Simulation summary

When BaGeP2 in I-42d is calculated with HSE06+D3, the ΔEf is -0.7 eV atom⁻¹.
When BiNOF6 in R3 is calculated with the Bethe-Salpeter equation for an X-ray absorption spectrum (on r2SCAN's bands), the BSE absorption cross-section at the first O K-edge peak is 10.54 Mb.
We ran r²SCAN on Dy2Cu2Ge3 in Cmcm and found that its electrical resistivity at 300 K is 36 μΩ·cm.
We ran r²SCAN on Li2PtH3 in Immm and found that its ΔEf is -0.5 eV atom⁻¹.
When Tb2Au2In in P4/mbm is calculated with r²SCAN (remark: 4f moments left out), the net magnetization is 0.0 Bohr magnetons per atom.
When KZnGaAl2P4 in P3m1 is calculated with GGA-PBEsol, the average volume per atom is 21 Å³/atom.
We ran Boltzmann equation in r2SCAN on GaGeP in P3m1 (temperature: 300) and found that its directionally averaged lattice contribution to the thermal conductivity at room temperature (DFT, r2SCAN) is 39.6 W/m·K, its lattice contribution to the thermal conductivity along the least conducting axis at room temperature, calculated by solving the BTE with the r²SCAN functional is 28.66 W/m·K, its ratio of maximum to minimum directional lattice thermal conductivity at room temperature from the Boltzmann transport equation with the r2SCAN functional is 1.57, its r2SCAN Boltzmann-equation mean phonon linewidth relative to frequency at room temperature is 0.60 % and its relative coherence contribution to the lattice thermal conductivity at room temperature (BTE, r2SCAN) is 1.00 %.
When HgZrHSCl in P3m1 is calculated with HSE, the theoretical lowest direct bandgap is 1.91 eV.
When Y5Ir2Si in I4/mcm is calculated with r²SCAN, the average volume per atom is 24 Å³/atom.
When wurtzite-derived magnesium germanium nitride(210) is calculated with r²SCAN, the surface energy per unit area is 2.0 J/m2.
We ran the Boltzmann equation for a metal (r2SCAN, scaled by Ziman's formula, with PBEsol's spin-orbit correction) on Ir4Zn3Al in Im-3m (spin-orbit: if heavy) and found that its electrical resistivity due to phonon scattering at 77 K in the Ziman approximation, using r2SCAN with any correction for spin-orbit interaction is 1.36 μΩ·cm.
We ran r²SCAN on WC-type ZrSe in P-6m2 and found that its crystal density is 7.02 g/cm3, its energy above the lowest-energy combination of other phases is -141 meV/atom, its cohesive energy is 5.66 eV atom⁻¹ and its N(EF) is 0.08 per eV per atom.